DFT results

Crystal & System & Method & Remark & Result \\
\hline
a free-standing (011) film of 12 cation layers cut from polar orthorhombic (Pca21) HfO2 & polar axis c, 1×2 cell, with 1 × (O²⁻ added on the positive face and O²⁻ taken off on the negative face) per 74 Å² cell & r²SCAN+rVV10 & not checked against measurements & surface energy σ (mean of both faces) 1.99 J/m2; energy with respect to the bulk monoclinic (P21/c) phase 429.7 meV per cation; energy of the parent bulk crystal relative to the bulk monoclinic (P21/c) phase 44.8 meV per cation; reaction energy ΔE$_r$ for placing charges on the bare slab's two surfaces (per pair, exothermic if negative) -3.794 eV; difference in vacuum energy level, positively poled face minus negatively poled face -0.02 eV; ionization potential change ΔI compared with the bare slab (bulk valence band top to vacuum level, both faces averaged) -0.25 eV \\
a free-standing (001) film of 8 cation layers cut from monoclinic (P21/c) ZrO2 & with 2 × (O replaced by 2 F) on each face per 27 Å² cell & one-shot HSE06 on r²SCAN+rVV10 orbitals and geometries & not checked against measurements & surface energy σ (mean of both faces, relative to the crystal and free HF and H2O at 0 K) -0.97 J/m2; E − E$_{ref}$ (ref.: bulk monoclinic P21/c with isolated HF and H$_2$O at 0 K) -203.2 meV per cation; reaction energy relative to the bare film per O replaced by 2 F, consuming HF and releasing H$_2$O (negative if favorable) -2.052 eV; ionization potential change ΔI compared with the bare slab (bulk valence band top to vacuum level, both faces averaged) 1.74 eV \\